* Zn_5 on clean TiN(100), most stable structure that is 3D or stands on the surface: r2SCAN+rVV10 minimum Zn–Zn distance within the cluster 2.51 angstrom, shortest distance to a surface N atom 2.13 angstrom, sum of the Bader charges of the cluster atoms -0.07 e, cluster net spin magnetic moment from Hirshfeld analysis 0.0 Bohr magnetons, E$_{adh}$ (vs. isolated cluster at its as-adsorbed geometry, positive if bound) 3.76 eV